First-principles data

ScInSi2O7 (space group Imma), -2% biaxial strain in the (001) plane
functional: PET-MAD-S 1.6 (machine-learned potential)
V/N: 9 Å3/atom

Au$_{2}$CuSn$_{4}$ (space group R$\bar{3}$m)
functional: optB88-vdW
density of states within about 0.2 eV of the Fermi energy: 0.411 states/eV per atom

MnCoTiSi$_{2}$ (space group I$\bar{4}$m2)
functional: PBEsol
incompressibility: 180 GPa

WV$_{3}$S$_{4}$Se$_{2}$Te$_{2}$ (space group P3m1)
functional: r²SCAN+D3(BJ)
density: 6.050 g/cm³
average distance from each atom to its closest neighbor: 2.469 angstrom
a-axis lattice constant: 3.300 angstrom
c: 51.09 angstrom
⟨d⟩ from the V site to its 6 NNs: 2.506 angstrom

Al9Tl3N2 (space group P-3m1)
functional: PBEsol+SOC
calculated electronic band gap: 0.0 eV

ordered CaHf$_{0.5}$Zr$_{1.5}$Ir$_{2}$ (space group C222)
functional: r²SCAN
density of states within about 0.2 eV of the Fermi energy: 0.690 states/eV per atom

CdTe (space group P-3m1)
functional: LDA
reciprocal of the direction-averaged inverse hole effective mass: 0.211 m0
polycrystalline shear modulus in the Voigt-Reuss-Hill approximation: 13.55 GPa
Young's modulus (Voigt–Reuss–Hill average): 35.91 GPa
C11: 62.76 GPa
C12: 30.40 GPa
measured: CdTe (F-43m): shear modulus 13.9 GPa (polycrystal); CdTe (zincblende, F-43m): hole mass 0.66 m_e, Young's modulus 37 GPa

VW$_{2}$Si$_{6}$ (space group Immm), P = 8 GPa
functional: r²SCAN
a-axis lattice constant: 3.149 angstrom
unit-cell parameter b: 7.713 angstrom
c: 9.416 angstrom
density: 8.525 g/cm³
average distance from each atom to its closest neighbor: 2.539 angstrom
shortest Si–neighbor distance in the first coordination shell: 2.520 angstrom

ordered Cd$_{0.75}$Hg$_{0.25}$Se (space group R3m)
functional: LDA
C44: 10.93 GPa
ν$_{VRH}$: 0.403
v$_{L}$ (polycrystal): 3.555 km s⁻¹
aggregate shear-wave velocity V$_{S}$: 1.433 km s⁻¹
elastic Debye temperature θ$_{D}$: 160.8 K

ZrTi7Au2Ag2 (space group I4mm), +1.5% biaxial strain in the (001) plane
functional: LAK
density of states within about 0.4 eV of the Fermi energy: 0.599 states/eV per atom

MgYNO (space group Pca21)
functional: PBEsol
remark: without LO-TO splitting
highest phonon wavenumber at q = 0 (without LO–TO splitting): 610 cm⁻¹

ordered YTe$_{0.5}$S$_{0.5}$ (space group R$\bar{3}$m)
functional: RPA@r²SCAN
remark: doubtful: it includes the strain energy of another functional's geometry
E$_{form}$: -1.9 eV atom⁻¹

V$_{2}$Cr$_{2}$C$_{3}$ (space group C2/m)
functional: r²SCAN
V/N: 10 Å3/atom

IrSi2 (space group Fm-3m)
functional: r²SCAN
C44: 39.13 GPa
ν$_{VRH}$: 0.438
v$_{L}$ (polycrystal): 5.090 km s⁻¹
aggregate shear-wave velocity V$_{S}$: 1.694 km s⁻¹
elastic Debye temperature θ$_{D}$: 231.3 K

Ag5Sn2 (space group P-1), +1.6% biaxial strain in the (010) plane, other dimensions held
functional: r²SCAN
average distance from each atom to its closest neighbor: 2.922 angstrom
shortest Ag–neighbor distance in the first coordination shell: 2.905 angstrom
longest Ag bond length in the first coordination shell: 3.225 angstrom

Mn$_{2}$Fe$_{3}$Ge (space group P6$_{3}$/mmc)
functional: r²SCAN
E$_{form}$: 0.0 eV atom⁻¹

NaH$_{2}$I (space group P2$_{1}$/m)
functional: rev-vdW-DF2
electron band mass: 0.49 m0

RhPtCuAl$_{3}$ (space group Pmm2)
functional: LAK
density of states within about 0.2 eV of the Fermi energy: 0.479 states/eV per atom

Fe$_{2}$Co$_{9}$Pd (space group P3m1), +1% [0001] uniaxial strain
functional: PBEsol
V/N: 11 Å3/atom

hexachlorobenzene (C$_{6}$Cl$_{6}$)
functional: rVV10
remark: doubtful
reciprocal of the direction-averaged inverse hole effective mass: 1.790 m0

RuFeP$_{4}$ (space group P2/m), ε$_{biax}$ = +2% in the (001) plane
functional: MACE-MPA-0 (machine-learned potential)
elastic strain energy: 12.60 meV atom⁻¹
⟨σ$_{∥}$⟩ (tension positive): 7.045 GPa

ScZn$_{2}$Ga (space group Cmcm), in the YZn$_{2}$Ga lattice
functional: WC
calculated electronic band gap: 0.0 eV

TaNbRuCo$_{3}$ (space group R3m), ε$_{biax}$ = +2.4% in the (11$\bar{2}$0) plane
functional: PBEsol
V/N: 13 Å3/atom

Cr$_{2}$Co$_{3}$ (space group I4/mmm), P = 10 GPa
functional: MEAM (force field)
V/N: 11 Å3/atom